Calculated properties

According to DD-r2SCANH with spin-orbit coupling, AgBe4Au7O16 (C2/m) has a theoretical energy gap of 2.26 eV. According to HSE06, HfOsN$_{4}$ (Cmcm) has a theoretical energy gap of 1.02 eV. At the r2SCAN level, Nb5Si3P (P63/mcm) shows a theoretical energy gap of 0.00 eV. According to HSE06, Si$_{2}$BP (I$\bar{4}$2d) has a theoretical energy gap of 0.95 eV. At the HSE06 level, KNaLa2V2O8 (P21/m) shows a theoretical energy gap of 2.48 eV. In experiments on Li2WO4 (R-3), the optical gap is 3.5 eV (indirect-transition Tauc fit, Kubelka-Munk Tauc plot). According to PBE0, Li$_{2}$WO$_{4}$-I has a theoretical energy gap of 7.67 eV. At the HSE06 level, Cs$_{2}$ZnO$_{2}$ (Ibam) shows a theoretical energy gap of 3.73 eV. At the HSE06+D3 level, SrCaPI (R3m) shows a theoretical energy gap of 2.20 eV. According to HSE06, NbO(PO$_{4}$) (Pca2$_{1}$) has a theoretical energy gap of 4.13 eV. According to HSE06, ordered GaSb$_{0.5}$P$_{0.5}$ (Pna2$_{1}$) has a theoretical energy gap of 1.42 eV. According to HSE06+D3, CrSnAs$_{2}$ (I2$_{1}$2$_{1}$2$_{1}$) has a theoretical energy gap of 0.00 eV. At the HSE06 level, AuSc$_{2}$GaO$_{5}$ (P$\bar{6}$m2) shows a theoretical energy gap of 2.85 eV. At the HSE06 level, Rb$_{2}$Cu$_{2}$ZrTe$_{4}$ (C222) shows a theoretical energy gap of 1.84 eV. At the HSE06 level, GdGe39SbTe8Se31 (P1) shows a theoretical energy gap of 1.18 eV. At the r2SCAN level, KC$_{2}$Sb (P2$_{1}$/m) shows a theoretical energy gap of 0.00 eV. At the HSE06 level, RaTe$_{3}$O$_{9}$ (P2$_{1}$/m) shows a theoretical energy gap of 3.22 eV. According to r2SCAN, Sc3SiB6 (P2/m) has a theoretical energy gap of 0.00 eV. At the HSE06 level, RuOF2 (P6/mmm) shows a theoretical energy gap of 2.32 eV. According to HSE06, Ag$_{2}$BiIClF$_{3}$ (P$\bar{1}$) has a theoretical energy gap of 2.97 eV. According to HSE06, RuVO2F6 (P1) has a theoretical energy gap of 2.41 eV. According to G0W0 with spin-orbit coupling, Hg$_{3}$(BF$_{4}$)AsS (P3m1) has a theoretical energy gap of 3.60 eV. According to r2SCAN, Ta$_{3}$W$_{12}$MoN$_{24}$ (P$\bar{3}$1m) has a theoretical energy gap of 0.00 eV. At the HSE06 level, LiCd2AlS4 (P21) shows a theoretical energy gap of 2.97 eV. According to HSEsol, Ba$_{23}$PbMo$_{8}$O$_{48}$ (P$\bar{1}$) has a theoretical energy gap of 2.69 eV. According to DD-r2SCANH with spin-orbit coupling, Bi$_{2}$Se$_{2}$S (Pnma) has a theoretical energy gap of 1.00 eV. At the r2SCAN level, TiTaS$_{4}$ (Cc) shows a theoretical energy gap of 0.00 eV. According to HSE06, (NH$_{4}$)$_{3}$MgZn$_{4}$In$_{2}$F$_{15}$ (C2) has a theoretical energy gap of 4.76 eV. At the r2SCAN level, TaNb2AuC2S (P-6m2) shows a theoretical energy gap of 0.00 eV. At the HSE06 level, Ag$_{2}$ZnCl$_{4}$ (Fd$\bar{3}$m) shows a theoretical energy gap of 3.48 eV. According to HSE06, B$_{7}$O$_{2}$N$_{5}$F$_{2}$ (P2$_{1}$/m) has a theoretical energy gap of 5.86 eV. At the HSE06 level, LiAgSiS3 (P21/c) shows a theoretical energy gap of 3.75 eV. At the HSE06 level, LiBi$_{3}$SiO$_{7}$ (P6$_{3}$) shows a theoretical energy gap of 4.27 eV.